When zinc hexafluorotitanate (ZnTiF6) [Fm-3m] (-3% biaxial strain parallel to (001)) is calculated with GGA-PBEsol (remark: without LO-TO splitting), the ω_max(Γ) is 727 1/cm.